{"compound": "Ag3Sc2AlO6", "space_group": "C2/m, monoclinic", "method": "DFT (LDA)", "mean atomic volume [Å^3/atom]": 12}
{"compound": "Nb2CuAl3", "space_group": "P63/mmc", "system": "(10-10) surface, 4.4 Å film", "method": "DFT (r2SCAN)", "E_surf [J/m^2]": 2.2}
{"compound": "AgCu2AsSe4", "space_group": "Fmm2, orthorhombic", "method": "DFT-PBEsol", "mean atomic volume [Å^3/atom]": 22}
{"compound": "HfTi7C2N2", "space_group": "Pmm2", "system": "Si substituting for C (site 2 of 2), 1 in 8", "method": "r²SCAN+SOC", "density of states within about 0.4 eV of the Fermi energy [states/eV per atom]": 0.532}
{"compound": "(001) VPd surface", "space_group": "P4/nmm, tetragonal", "system": "slab thickness = 5.9 Å", "method": "r²SCAN+D3(BJ)+SOC", "theoretical bandgap energy [eV]": 0.0}
{"compound": "In3Al4As4Sb3", "space_group": "Cm, monoclinic", "system": "Ge at the Al position (Ge_Al) (site 4 of 4), sublattice concentration 1/12", "method": "DFT (r2SCAN)", "unit cell dimension a [Å]": 7.451, "cell length b [Å]": 4.302, "unit-cell parameter c [Å]": 24.69, "average distance from the impurity site to the 4 nearest atoms [Å]": 2.685, "per-atom volume change ΔV/V_0 [%]": 0.631}
{"compound": "(100) β-rubidium silanide surface", "system": "slab thickness = 13.8 Å", "method": "HISS+SOC", "electron affinity χ [eV]": 1.6}
{"compound": "FrAgSnCl6", "space_group": "P312", "method": "r²SCAN+SOC", "E_form [eV/atom]": -1.3}
{"compound": "YPdAu4", "space_group": "R3m, rhombohedral", "system": "Cd at the Au position (Cd_Au) (6-fold site), 6.25% Cd doping", "method": "AM05", "density of states within about 0.4 eV of the Fermi energy [states/eV per atom]": 0.422}
{"compound": "(001) In2SnO5 surface", "space_group": "Cmcm, orthorhombic", "system": "slab thickness = 15.7 Å", "method": "DFT (r2SCAN)", "electron affinity χ [eV]": 5.0}
{"compound": "Ba2AgZn3Sn4", "space_group": "P-4m2, tetragonal", "system": "neutral Ba self-interstitial (Ba_i), supercell size: 30 atoms, reference: pure elements", "method": "DFT-PBEsol", "defect formation enthalpy ΔH_f [eV]": 3.4}
{"compound": "Cd4HgS4Se", "space_group": "Imm2, orthorhombic", "method": "DFT-PBEsol", "hole effective mass (harmonic mean over directions) [m0]": 0.188, "G_H [GPa]": 16.70, "VRH-averaged elastic modulus E [GPa]": 45.80, "Poisson's ratio from the Hill-averaged bulk and shear moduli": 0.371, "v_L (polycrystal) [km s⁻¹]": 3.819}
{"compound": "TaPtCuZn", "space_group": "F-43m, cubic", "system": "Mn at the Pt position (Mn_Pt), sublattice concentration 1/8", "method": "PET-OMat-S (machine-learned potential)", "ΔE_sub [eV]": 1.7}
{"compound": "(010) Hf2ZrIn3 surface", "space_group": "Cmmm, orthorhombic", "system": "slab thickness = 6.6 Å", "method": "DFT-PBEsol", "density of states within about 0.2 eV of the Fermi energy [states/eV per atom]": 1.052}
{"compound": "Pd2NiZn", "space_group": "P4/mmm", "system": "Cd substituting for Zn, 1 in 8", "method": "DFT-PBEsol", "ΔE_sub [eV]": 0.8}
{"compound": "Ge5Si", "space_group": "P-1", "system": "Ga substituting for Ge (site 5 of 5), 1 in 20", "method": "hybrid DFT (HSE06)", "theoretical maximum gap around the Fermi energy [eV]": 0.583, "theoretical occupied-unoccupied gap [eV]": 0.000}